Computed values

DFT-r2SCAN run on Co2Fe3 in I4/mmm, neutral Fe_{Co}, 25-atom cell, Fe-rich finished: formation energy = -0.22 eV